Computed values

According to rev-vdW-DF2, 1T-tungsten(IV) selenide (P-3m1, No. 164) has a theoretical density of 9.210 g/cc, an average distance from each atom to its closest neighbor of 2.563 angstrom, a unit-cell edge length a of 3.292 angstrom, a cell parameter along the c axis of 6.565 angstrom and a shortest distance between tungsten and a neighbouring atom of 2.563 angstrom. As measured, WSe2 (P63/mmc) has a density of 9.32 g/cm³. According to r2SCAN, Al3AsSb2 (I-4m2) has a theoretical density of 4.063 g/cc, an average distance from each atom to its closest neighbor of 2.584 angstrom, a unit-cell edge length a of 4.256 angstrom, a cell parameter along the c axis of 18.02 angstrom and an average of the 4 shortest interatomic distances from the Al site of 2.606 angstrom. According to PBEsol, TiZrGe2 (Pmma, No. 51) has a theoretical density of 6.893 g/cc, an average distance from each atom to its closest neighbor of 2.694 angstrom, a unit-cell edge length a of 7.609 angstrom, a length of lattice vector b of 3.811 angstrom, a cell parameter along the c axis of 4.724 angstrom and an average of the 12 shortest interatomic distances from the Zr site of 2.921 angstrom. At the PBE+D3(BJ) level, AuScI4 (C2/m) shows a theoretical density of 5.962 g/cc, an average distance from each atom to its closest neighbor of 2.891 angstrom, a unit-cell edge length a of 13.60 angstrom, a length of lattice vector b of 4.129 angstrom, a cell parameter along the c axis of 7.489 angstrom and a β (conventional cell) of 96.97 deg. At the PBE level, LiNbO2 (lithium niobite) (P-3m1, No. 164) shows a theoretical density of 4.965 g/cc, an average distance from each atom to its closest neighbor of 2.052 angstrom, a unit-cell edge length a of 2.947 angstrom and a cell parameter along the c axis of 23.44 angstrom. At the PBEsol level, Hg2STe (R3m, No. 160) shows a theoretical density of 7.775 g/cc, a unit-cell edge length a of 4.384 angstrom and an average of the 4 shortest interatomic distances from the Hg site of 2.695 angstrom. At the rev-vdW-DF2 level, NbReS4 (P-6m2) shows a theoretical density of 6.152 g/cc, an average distance from each atom to its closest neighbor of 2.436 angstrom, a unit-cell edge length a of 3.280 angstrom, a cell parameter along the c axis of 11.80 angstrom and an average of the 6 shortest interatomic distances from the Nb site of 2.467 angstrom. According to PBEsol, Ba2NbTiO6 (P4/mmm) has a theoretical density of 6.484 g/cc, an average distance from each atom to its closest neighbor of 2.170 angstrom, a unit-cell edge length a of 4.032 angstrom, a cell parameter along the c axis of 8.058 angstrom and an average of the 6 shortest interatomic distances from the Nb site of 2.014 angstrom. According to PBE, PdMn (C2/m, No. 12) (remark: not the ground state) has a theoretical density of 8.775 g/cc, an average distance from each atom to its closest neighbor of 2.664 angstrom, a unit-cell edge length a of 9.559 angstrom, a length of lattice vector b of 2.950 angstrom, a cell parameter along the c axis of 4.517 angstrom and a β (conventional cell) of 106.4 deg. According to PBEsol, Rb4SnPtBr12 (P-3m1) has a theoretical density of 4.336 g/cc, an average distance from each atom to its closest neighbor of 2.766 angstrom, a unit-cell edge length a of 7.356 angstrom, a cell parameter along the c axis of 13.20 angstrom and an average of the 6 shortest interatomic distances from the Sn site of 2.615 angstrom. At the rVV10 level, MgGe2Br6 (P-3m1, No. 164) shows a theoretical density of 4.128 g/cc, an average distance from each atom to its closest neighbor of 2.811 angstrom, a unit-cell edge length a of 3.987 angstrom, a cell parameter along the c axis of 18.96 angstrom and an average of the 6 shortest interatomic distances from the Mg site of 2.734 angstrom. According to PBEsol, In2BaSiGe (I4mm, No. 107) has a theoretical density of 6.131 g/cc, an average distance from each atom to its closest neighbor of 2.867 angstrom, a unit-cell edge length a of 4.595 angstrom, a cell parameter along the c axis of 12.00 angstrom and an average of the 8 shortest interatomic distances from the Ba site of 3.500 angstrom.